PdY₃ (100) surface (No. 62), Y termination above Pd
functional: r2SCAN
outward displacement of the outermost Y atoms relative to the slab centre: -0.23 Å

PtNi₂ (001) surface (No. 12), a half-occupied layer of Ni termination above Pt
functional: r2SCAN
surface energy γ: 2.2 J/m2

4H-silicon carbide, sulfur-carbon pair (S_C–Cᵢ)
functional: r2SCAN
remark: S_C–C_i(+3) is lower with its parts further apart; the host may rearrange around S_C–C_i(+3); S_C–C_i(+2) is lower with its parts further apart
ε(+3/+2) − Ev: 0.22 eV

SnPF₇ (No. 1), chlorine-on-fluorine substitution, site 1a: 0.54 0.92 0.87
functional: r²SCAN+rVV10 with HSE06 band edges
full width at half maximum of the emission band at 300 K for electron capture at charge +1: 0.79 eV

Ga₃IrRh₂ (001) surface (No. 123), a half-occupied layer of Ga termination above Rh, Ga and Ir
functional: r2SCAN
outward displacement of the outermost Ga atoms relative to the slab centre: -0.23 Å

BaF₄ (101) surface (No. 11), 0.5 F (out of 2 F) termination above 1.5 F (out of 2 F) and Ba
functional: r2SCAN
calculated energy gap at the surface: 2.10 eV

VTi₃N₄ (No. 221), dilute-limit Si incorporation
functional: r2SCAN
remark: it replaces Ti; with a chemical potential of -2.86 eV for the replaced atom
E_sol relative to the pure solute element: 0.75 eV

ordered Cd₀.₅Zn₀.₅S (No. 115), nickel-on-zinc substitution
functional: r²SCAN with HSE06 band edges
unpaired electron count at charge +1: 3
unpaired electron count at charge 0: 2
unpaired electron count at charge -1: 1

AlFe₆Si (No. 123), neutral aluminum monovacancy, Al-rich growth conditions
functional: r2SCAN
formation energy: 2.8 eV

Al₃Tm₂Si₂ (001) surface (No. 12), Si termination above Tm
functional: r2SCAN
outward displacement of the outermost Si atoms relative to the slab centre: 0.10 Å

DyCuPb (P63mc), (10-10) surface, ending in CuPb over 2 Dy
functional: r2SCAN
outward displacement of the outermost Cu atoms relative to the slab centre: -0.17 Å
outward displacement of the outermost Pb atoms relative to the slab centre: 0.18 Å

4H-gallium selenide, self-trapped hole polaron
functional: r²SCAN+rVV10
remark: no self-trapped carrier was found
polaron self-trapping energy: 0.00 eV

AmBr₂F (No. 8)
functional: r²SCAN+rVV10
heat of formation: -2.6 eV atom⁻¹

NiBiTeO₆ (No. 163)
functional: r2SCAN
heat of formation: -1.2 eV atom⁻¹

MnHfSb2O8 (Cmmm), (010) surface, ending in 2 O over MnHfSb2O4, from the bulk band edges
functional: r²SCAN+U
CBM depth below vacuum: 5.6 eV

Li₃AlN₂ (lithium aluminum nitride) (No. 206), nitrogen monovacancy, site 8a: 0 0 0
functional: HSE06
ε(+3/+2) − Ev: 0.27 eV
Ec − ε(+3/+2): 3.88 eV
ε(+2/+1) − Ev: 0.95 eV
Ec − ε(+2/+1): 3.20 eV
ε(+1/0) − Ev: 4.00 eV
Ec − ε(+1/0): 0.15 eV